Computed values

## Ba3HfSn2O9 (space group P4/mmm)
MACE-MPA-0 (machine-learned potential) results
shear modulus (Hill average): 86.95 GPa
Young's modulus (Hill average): 216.4 GPa
Poisson's ratio (Hill average): 0.244
longitudinal speed of sound in a polycrystal: 5.930 km/s
transverse speed of sound in a polycrystal: 3.449 km/s
elastic Debye temperature: 464.9 K